[r2SCAN+rVV10 with PBEsol's Born charges and ε∞] Bi/Sc co-doped BaTiO3 perovskite (2 Bi replacing Ba and 2 Sc replacing Ti per 8 f.u.), a single quasirandom cell relaxed at zero stress, Cm, a ≤ b ≤ c in the pseudocubic frame, one domain at 0 K, clamped strain (remark: this method missed its lab check; the cell is polar, so this may be a frozen ferroelectric's response): b-axis large-signal dielectric constant κ for a ±1 MV/cm field swing = 71.7, b-axis induced polarization at E = 1 MV/cm (stiffer bias polarity) = 6.09 μC cm⁻², stored energy density at 1 MV/cm along the b axis for the stiffer field polarity = 3.04 J/cm³, P(1 MV/cm) − P(0) along the softer sense of b = 6.43 μC cm⁻², W_st (1 MV/cm, E ∥ b, softer sense) = 3.22 J/cm³
[LDA] KNbO3 perovskite, single-domain R3m film, (110) orientation, biaxial strain of 0%, a ≤ b in pseudocubic notation, fixed cell at 0 K (remark: the same calculation in r2SCAN+rVV10 missed its lab check; the cell is polar, so this may be a frozen ferroelectric's response; one mode may be slightly unstable): large-signal out-of-plane permittivity over ±1 MV/cm = 70.9, out-of-plane ΔP at 1 MV/cm (stiffer polarity) = 4.53 μC cm⁻², dielectric energy storage density under 1 MV/cm perpendicular to the film for the stiffer field sign = 2.15 J/cm³
[LDA] Ca4Ti3O10 in the Ruddlesden-Popper structure, monodomain epitaxial (001) film, misfit strain 0%, P21/c symmetry, a ≤ b in the ideal RP setting, at 0 K and constant strain (remark: the same calculation in r2SCAN+rVV10 missed its lab check; the Ruddlesden-Popper cell can't hold tilts that may lower it): large-signal out-of-plane permittivity over ±1 MV/cm = 31.6, out-of-plane polarization change ΔP_⊥ under an applied field of 1 MV/cm = 2.71 μC cm⁻², out-of-plane energy storage density at 1 MV/cm = 1.36 J/cm³
[PBEsol] superlattice of alternating (110) layers of perovskite BaTiO3 and BaZrO3, 2 and 2 cation planes in turn, stress-free, space group Pma2, pseudocubic axes a ≤ b, single domain at 0 K and fixed strain (remark: the same calculation in r2SCAN+rVV10 missed its lab check; the cell is polar, so this may be a frozen ferroelectric's response): effective dielectric permittivity across the layers for a field swing of ±1 MV/cm = 85.8, electric-field-induced polarisation along the stacking direction at 1 MV/cm = 7.51 μC cm⁻², stored energy density ∫E dP from 0 to 1 MV/cm normal to the layers = 3.65 J/cm³
[PBEsol] rutile TiO2 with 1 Zn_Ti and 2 H_i per 16-f.u. cell, lowest-energy arrangement identified, unstressed, P1, a ≤ b in the ideal rutile setting, single-domain constant-strain response at 0 K (remark: the same calculation in r2SCAN+rVV10 missed its lab check; the rutile cell can't hold a distortion that may lower it; functionals disagree on whether it's polar; seems to include a switch that may be irreversible; the cell is polar, so this may be a frozen ferroelectric's response; undoped rutile TiO2 comes out much too soft): effective dielectric constant along the c axis over a ±1 MV/cm field range = 263, P(1 MV/cm) − P(0) along c in the stiffer sense = 20.01 μC cm⁻², U_stored (1 MV/cm, E ∥ c, stiffer polarity) = 8.64 J/cm³, P(1 MV/cm) − P(0) along c in the softer sense = 26.43 μC cm⁻², W_st at 1 MV/cm (field along the softer of ±c) = 8.68 J/cm³
[PBEsol] Sr/Zr co-doped BaTiO3 perovskite (2 Sr replacing Ba and 2 Zr replacing Ti per 8 f.u.), a single quasirandom cell relaxed at zero stress, Cm, a ≤ b ≤ c in the pseudocubic frame, one domain at 0 K, clamped strain (remark: the same calculation in r2SCAN+rVV10 missed its lab check; the cell is polar, so this may be a frozen ferroelectric's response): b-axis large-signal dielectric constant κ for a ±1 MV/cm field swing = 64.3, b-axis induced polarization at E = 1 MV/cm (stiffer bias polarity) = 4.79 μC cm⁻², stored energy density at 1 MV/cm along the b axis for the stiffer field polarity = 2.30 J/cm³, P(1 MV/cm) − P(0) along the softer sense of b = 6.42 μC cm⁻², W_st (1 MV/cm, E ∥ b, softer sense) = 3.50 J/cm³
[LDA] Bi/Sc co-doped SrTiO3 perovskite (1 Bi replacing Sr and 1 Sc replacing Ti per 8 f.u.), one quasi-random cell, stress-free, space group R3, pseudocubic axes a ≤ b ≤ c, single domain at 0 K and fixed strain (remark: the same calculation in r2SCAN+rVV10 missed its lab check; the cell is polar, so this may be a frozen ferroelectric's response; omits the quantum motion that keeps real SrTiO3 non-polar): effective dielectric constant along the c axis over a ±1 MV/cm field range = 78.1, P(1 MV/cm) − P(0) along c in the stiffer sense = 5.29 μC cm⁻², U_stored (1 MV/cm, E ∥ c, stiffer polarity) = 2.52 J/cm³, P(1 MV/cm) − P(0) along c in the softer sense = 8.36 μC cm⁻², W_st at 1 MV/cm (field along the softer of ±c) = 4.68 J/cm³
[r2SCAN+rVV10 with PBEsol's Born charges and ε∞] rock-salt MgO with 1 Al and 1 Li on Mg sites in a 16-formula-unit supercell, lowest-energy arrangement found, stress-free, space group I4/mmm, pseudocubic axes with a ≤ b ≤ c, single domain at 0 K, clamped strain (remark: not checked against measurements; r2SCAN+rVV10 misses the rise in permittivity seen in real (Be,Mg)O films): b-axis large-signal dielectric constant κ for a ±1 MV/cm field swing = 10.1, ΔP_b from 0 to 1 MV/cm (E ∥ b) = 0.81 μC cm⁻², energy stored per unit volume in a 1 MV/cm field parallel to b = 0.40 J/cm³